| Formula | Symmetry | System | Method | Remark | Result | experimental value |
|---|---|---|---|---|---|---|
| HfTi2GeO8 | Pmm2 | - | SOGGA11-X | - | calculated maximum gap around the Fermi energy 5.734 eV; calculated energy separation between the highest filled and lowest empty states 5.734 eV | - |
| α-SnS | Pnma, no. 62 | Na replacing Sn (Na_Sn), 1 in 16 | HSE06 | - | calculated maximum gap around the Fermi energy 0.979 eV; calculated energy separation between the highest filled and lowest empty states 0.000 eV | undoped SnS (orthorhombic, Pnma): band gap 1.1 eV (approximate) |
| Al7GeC4O4 | C2/m, no. 12 | far pair | HSE06 | - | calculated maximum gap around the Fermi energy 1.771 eV; calculated energy separation between the highest filled and lowest empty states 1.771 eV | - |
| MgCd2Sn3O6 | P1, no. 1 | Ga replacing Cd (Ga_Cd) (site 1 of 2), 1 in 4 | r2SCAN+D3(BJ) | - | calculated maximum gap around the Fermi energy 1.777 eV; calculated energy separation between the highest filled and lowest empty states 0.000 eV | - |
| LiAgAl2S4 | I-4, no. 82 | - | HSE06 | - | calculated maximum gap around the Fermi energy 3.900 eV; calculated energy separation between the highest filled and lowest empty states 3.900 eV | - |
| RaHN | I4mm, no. 107 | C replacing N (C_N), 1 in 8 | SCAN+rVV10 | - | calculated maximum gap around the Fermi energy 0.412 eV; calculated energy separation between the highest filled and lowest empty states 0.000 eV | - |
| La2Sn2O7 | Fd-3m | Si substituting for O (next to 2 Sn), 1 in 28 | PBEsol | doubtful | calculated maximum gap around the Fermi energy 1.163 eV | undoped La2Sn2O7 (pyrochlore, Fd-3m): band gap 4.3 eV |
| Na3Ca3AlSb4 | P63mc | Sc substituting for Ca, 1 in 12 | HSE06 | doubtful | calculated maximum gap around the Fermi energy 0.451 eV; total magnetic moment per cell 1 Bohr magnetons; largest single-site spin moment (m_max) 0.640 Bohr magnetons | - |
| Ca2Al2O5 | Ima2 | - | HSE06 | - | calculated maximum gap around the Fermi energy 5.309 eV; calculated energy separation between the highest filled and lowest empty states 5.309 eV | - |
| KLiMgO2 | C2/m, no. 12 | neutral O vacancy defect (Vac_O) (5-fold site), 30-atom cell | HSE06 | - | calculated maximum gap around the Fermi energy 2.830 eV; calculated energy separation between the highest filled and lowest empty states 2.347 eV | - |
| K2BaMgP2O8 | P-3m1 | Sn substituting for P, 1 in 6 | r²SCAN | - | calculated maximum gap around the Fermi energy 3.571 eV; calculated energy separation between the highest filled and lowest empty states 0.932 eV | - |
| InGa3Te4 | P63mc, no. 186 | Al replacing Ga (Al_Ga) (site 3 of 3), 1 in 18 | HSE06+D3(BJ) | - | calculated maximum gap around the Fermi energy 0.961 eV; calculated energy separation between the highest filled and lowest empty states 0.961 eV | - |
| GeSe2 | I-42d | neutral Se vacancy, 30-atom cell | GW (G₀W₀@PBEsol) | - | calculated maximum gap around the Fermi energy 2.055 eV; calculated energy separation between the highest filled and lowest empty states 2.055 eV | undoped GeSe2 (amorphous): optical gap 2.2 eV (optical absorption) |
| Ca2SnO4 | Pbam, no. 55 | Ge replacing Sn (Ge_Sn), 1 in 8 | LDA | - | calculated maximum gap around the Fermi energy 2.672 eV; calculated energy separation between the highest filled and lowest empty states 2.672 eV | undoped Ca2SnO4 (Pbam): band gap 5.05 eV |
| HgZnTe2 | P2, no. 3 | Ga replacing Zn (Ga_Zn) (site 2 of 2), 1 in 6 | HSE06 | - | calculated maximum gap around the Fermi energy 0.611 eV; calculated energy separation between the highest filled and lowest empty states 0.000 eV | - |
| Hf2PtSe3Te3 | - | neutral Te vacancy defect (Vac_Te) (site 1 of 3) in a sheet, 27-atom cell | PBEsol | - | calculated maximum gap around the Fermi energy 0.531 eV; calculated energy separation between the highest filled and lowest empty states 0.531 eV | - |